{"compound": "Ti4Zn3Ga", "space_group": "Pmmm, no. 47", "system": "(112) facet, slab: large", "method": "r²SCAN", "r²SCAN ΔE_ads(F) [eV]": -2.41}
{"compound": "Pd3In2P", "space_group": "Cmcm, no. 63", "method": "r²SCAN", "heat of formation [eV atom⁻¹]": -0.54}
{"compound": "SrIn6", "space_group": "P4/nbm, no. 125", "method": "r²SCAN+rVV10", "shear elastic modulus [GPa]": 15, "modulus of elasticity [GPa]": 41}
{"compound": "Bi2Se3", "space_group": "R-3m, no. 166", "system": "zirconium-for-bismuth substitution (Zr_{Bi})", "method": "a hydrogen-like model (on r²SCAN+rVV10's band mass)", "remark": "a hydrogen-like estimate", "HSE06 donor charge transition level below the conduction band minimum [eV]": 0.00, "HSE06 ionization energy of the deepest defect level, measured from the nearer band edge [eV]": 0.00}
{"compound": "HoInSn", "space_group": "Cmcm", "method": "r²SCAN+rVV10", "remark": "4f moments left out", "magnetic moment [μ_B/atom]": 0.00}
{"compound": "Au2HfAl", "space_group": "Fm-3m, no. 225", "method": "r²SCAN", "heat of formation [eV atom⁻¹]": -0.53}
{"compound": "Cu2ZnSiTe2Se2", "space_group": "P1", "system": "(111) surface", "method": "HSE06, as a correction to r²SCAN+rVV10", "remark": "from the mean of two faces 0.5 eV apart; a learned potential puts a cut that couldn't be used 0.12 J/m² lower", "IP (HSE06, most stable facet) [eV]": 5.98, "EA (HSE06) [eV]": 4.08}
{"compound": "Er3CuAl3Si2", "space_group": "P-62m, no. 189", "method": "r²SCAN", "remark": "4f levels left out", "calculated Eg [eV]": 0.00}
{"compound": "Cd3BeS4", "space_group": "I-42m", "method": "r²SCAN", "ρ_calc [g/cc]": 4.47, "E_compound − E_competing phases [meV atom⁻¹]": 32, "cohesion energy [eV atom⁻¹]": 3.23}
{"compound": "Sc2C", "space_group": "R-3m, no. 166", "method": "r²SCAN", "shear elastic modulus [GPa]": 49, "modulus of elasticity [GPa]": 123}
{"compound": "Sm3WO6(BO3)", "space_group": "P6_3, no. 173", "method": "HSE06", "remark": "4f levels left out", "calculated minimum direct band gap [eV]": 4.94, "calculated Eg^SOC [eV]": 4.84}
{"compound": "Zr2Zn3Al", "space_group": "R-3m, no. 166", "system": "(0001) facet", "method": "r²SCAN", "remark": "on the Zr side of (0001), N next to Zr, H to Al and Zr", "r2SCAN dissociative adsorption energy of NH3 (adjacent fragments) [eV]": -1.38}
{"compound": "Nb3B3C", "space_group": "Cmcm, no. 63", "method": "r²SCAN", "ρ_calc [g/cc]": 7.32, "E_compound − E_competing phases [meV atom⁻¹]": 2, "cohesion energy [eV atom⁻¹]": 7.28, "Fermi-level density of states [per eV per atom]": 0.22}
{"compound": "CdS", "space_group": "P63mc", "system": "(11-21) surface", "method": "r²SCAN+rVV10", "surface energy [J/m2]": 0.62}
{"compound": "RbInTe", "space_group": "P63mc", "method": "r²SCAN+rVV10", "magnetic moment [μ_B/atom]": 0.00}
{"compound": "M-SbOF", "method": "HSE06+D3", "calculated Eg [eV]": 4.41}
{"compound": "Sc6TeO12", "space_group": "R-3, no. 148", "method": "r²SCAN", "STH binding energy [eV]": 0.67, "depth of the hole polaron level [eV]": 1.96, "STH level depth on oxygen [eV]": 1.96}
{"compound": "Pt7Cu", "space_group": "Fm-3m, no. 225", "system": "(331) facet", "method": "r²SCAN", "surface energy [J/m2]": 1.99}
{"compound": "Ta2Te2Se", "space_group": "C2/m, no. 12", "method": "r²SCAN+rVV10", "magnetic moment [μ_B/atom]": 0.00}
{"compound": "Ca6N2Te3", "space_group": "R-3c, no. 167", "method": "HSE06", "calculated minimum direct band gap [eV]": 2.85, "calculated Eg^SOC [eV]": 2.77}
{"compound": "KBa2Al2F11", "space_group": "I4/mmm, no. 139", "system": "(101) facet", "method": "r²SCAN", "ionization energy [eV]": 7.80}
{"compound": "Zr2Co3Ga", "space_group": "P6_3/mmc, no. 194", "system": "(11-23) facet", "method": "r²SCAN", "surface energy [J/m2]": 2.14}
{"compound": "Pb3(BO3)2", "space_group": "C2/m, no. 12", "method": "optB86b-vdW", "heat of formation [eV atom⁻¹]": -1.84}
{"compound": "K16Na16HfO3(TeO3)15", "space_group": "P3, no. 143", "method": "HSE06", "calculated Eg [eV]": 4.07}
{"compound": "Sr2FeNbO6", "space_group": "I4/m, no. 87", "method": "r²SCAN+U", "ρ_calc [g/cc]": 5.57, "E_compound − E_competing phases [meV atom⁻¹]": -41}
{"compound": "AgTa3O8", "space_group": "Ibam, no. 72", "method": "r²SCAN", "εs": 50.0}
{"compound": "Sr2GaBr", "space_group": "P21/m", "method": "the study of doping limits (r²SCAN+rVV10, against HSE06's band edges)", "n-type Fermi-level limit below EC [eV]": -0.29, "EF − EV at the p-type doping limit [eV]": -1.24, "higher of the two doping limits, each measured into the gap from its band edge [eV]": -0.29}
{"compound": "CsErFeSe3", "space_group": "Cmcm, no. 63", "system": "(130) facet", "method": "r²SCAN", "surface energy [J/m2]": 0.31}
{"compound": "MgCN2", "space_group": "I-42d, no. 122", "method": "r²SCAN", "shear elastic modulus [GPa]": 17, "modulus of elasticity [GPa]": 48}
{"compound": "HgCd3O4", "space_group": "Pmn21", "system": "neutral O vacancy", "method": "r²SCAN", "change in total cell magnetization due to one vacancy [μ_B]": 0.00}
{"compound": "Ir3Si", "space_group": "I4/mcm", "system": "(001) surface", "method": "r²SCAN", "surface energy [J/m2]": 2.79}
{"compound": "BiBr2F", "space_group": "Immm, no. 71", "system": "scheme: MBD-FI, parts: layers", "method": "HSE06 without dispersion (on r²SCAN+rVV10's structures)", "exfoliation energy per unit area from dispersion-uncorrected HSE06 [meV Å⁻²]": -1.9}